DFT results

According to PBE, the hexagonal intermetallic Sc2In(11-20) surface (P63/mmc, #194) (5.1 Å slab) has a mean density of states in a window of roughly ±0.2 eV centred on E_F of 1.926 states/eV per atom.
According to PBE, the orthorhombic zirconium tantalum carbide ZrTa2C3(010) surface (Pmmn, #59) (4.6 Å slab) has an electron work function of 3.15 eV.
According to PBEsol, the hexagonal intermetallic NiFe(11-20) surface (P-6m2, #187) (7.4 Å slab) has a net magnetic moment μ of 1.71 Bohr magnetons per atom.
According to r2SCAN, the neutral carbon interstitial in ε-FeSi-type nickel monosilicide (32-atom supercell, Si-rich conditions) (remark: doubtful: it includes the strain energy of another functional's geometry) has a formation enthalpy of 3.40 eV.
At the PBE level, Si6CSn5 (Cm) shows an a-axis lattice constant of 17.02 Å, a b-axis length of 3.191 Å, a c-axis length of 9.872 Å, a density of 4.798 g cm⁻³, a mean NN distance of 2.356 Å and a conventional unit cell angle β of 92.71 °.
At the r2SCAN level, a zirconium atom occupying a niobium lattice site in trigonal niobium disilicide (P3112, #151) (1/9 substitution) shows a mean density of states in a window of roughly ±0.4 eV centred on E_F of 0.286 states/eV per atom.
At the r2SCAN+D3(BJ) level, trigonal NbMoS2Se2 (P3m1, #156) shows an a-axis lattice constant of 3.315 Å and a c-axis length of 12.53 Å.
According to r2SCAN, the zinc-blende iron mononitride(110) surface (9.0 Å slab) has a mean density of states in a window of roughly ±0.2 eV centred on E_F of 0.594 states/eV per atom.
According to HSE06, a sheet of Na2ReI3Br3 has a largest on-site spin moment of 2.663 Bohr magnetons.
At the r2SCAN level, trigonal cadmium zirconium antimonide CdZrSb2 (P3m1, #156) shows a calculated occupied-unoccupied gap of 0.000 eV.
In experiments on BN (cubic, F-43m), the electron affinity is -0.3 eV. At the HSE06 level, a sheet of hexagonal boron nitride (P-6m2, #187) (number of layers: 4) (remark: doubtful) shows an EA of 0.98 eV.
At the PBE+D3(BJ) level, WMoS2Se2 (Pm) shows a formation enthalpy of -0.79 eV atom⁻¹.
According to SevenNet-0 (machine-learned potential), the hexagonal tantalum tungsten nitride TaW2N3(10-10) surface (P-62c, #190) (4.3 Å slab) has a surface energy σ of 1.65 J/m².
According to HSE06, monoclinic Sc9Al9S2N16 (Cm, #8) (intermediate pair) has a calculated largest eigenvalue gap in the neighborhood of the Fermi level of 3.058 eV and a calculated occupied-unoccupied gap of 0.272 eV.
According to PBE, the FeB-type titanium monosilicide(001) surface (7.5 Å slab) has an electron work function of 4.06 eV.
According to RPBE, the orthorhombic ordered Ta0.25Nb0.75O2(010) surface (Cmmm, #65) (3.5 Å slab) has an electron work function of 5.17 eV.
At the BLYP level, a tantalum atom occupying a hafnium lattice site (site 2 of 2) in monoclinic Hf2GeSiO8 (C2, #5) (1/4 substitution) shows a net spin magnetic moment per cell of 1 Bohr magnetons and a largest on-site spin moment of 0.698 Bohr magnetons.
When bulk TiO2 (anatase, I41/amd) is measured, the smallest direct gap is 3.5 eV. At the LDA level, a (110) slab of anatase (titanium(IV) oxide) (6.6 Å slab) shows a calculated minimum direct energy gap of 2.151 eV.
At the SevenNet-l3i5 (machine-learned potential) level, rhombohedral indium gold oxide InAu3O2 (R-3m, #166) shows an atomic volume of 18.1 Å^3/atom.
According to r2SCAN, a neutral yttrium vacancy defect in trigonal yttrium gallium nitride YGa2N3 (P3m1, #156) (periodic cell with 24 atoms) has a mean outward displacement of first-shell atoms from the defect site of -0.031 Å and a maximum atomic displacement in the host lattice of 1.619 Å.
At the optB88-vdW level, an antimony atom occupying a sulfur lattice site (site 1 of 3) in trigonal TaMoS3Se (P3m1, #156) (1/12 substitution) shows a mean density of states in a window of roughly ±0.4 eV centred on E_F of 0.348 states/eV per atom.
According to PBE+D3(BJ), a sheet of hexagonal niobium(IV) selenide (P63/mmc, #194) (1 monolayer) has an electron work function of 4.89 eV.
According to HSE06+D3(BJ), a chlorine atom occupying an oxygen lattice site (next to 1 Sn and 1 Zr) in tetragonal barium zirconium tin oxide Ba2ZrSnO6 (P4/mmm, #123) (1/24 substitution) (remark: doubtful) has a net spin magnetic moment per cell of 0.250 Bohr magnetons and a largest on-site spin moment of 0.022 Bohr magnetons.
At the r2SCAN level, a neutral germanium vacancy defect (site 1 of 7) in monoclinic ordered Ge0.7Si0.3 (Cm, #8) (periodic cell with 30 atoms) (remark: doubtful) shows a net spin magnetic moment per cell of 0.257 Bohr magnetons and a largest on-site spin moment of 0.058 Bohr magnetons.